Calculated properties

GGA-PBEsol predicts that Ir4CoRu4 [Imm2] has an average distance from Ru to its 12 nearest neighbors of 2.660 Å.

GGA-PBEsol gives orthorhombic Ir$_4$Co$_2$Ru$_3$ [Immm] an average distance from Ru to its 12 nearest neighbors of 2.638 Å.